{"compound": "monoclinic Hf₀.₅Zr₀.₅O₂, space group P21/c", "system": "in-plane cell vectors of the polar phase's (011) plane scaled by -2% biaxial strain, own orientation of lowest energy, one special quasi-random Hf₁₆Zr₁₆O₆₄ cell", "method": "r2SCAN+rVV10", "average QTAIM atomic charge of Hf [e]": 2.73, "average QTAIM atomic charge of Zr [e]": 2.69, "average QTAIM atomic charge of O [e]": -1.35}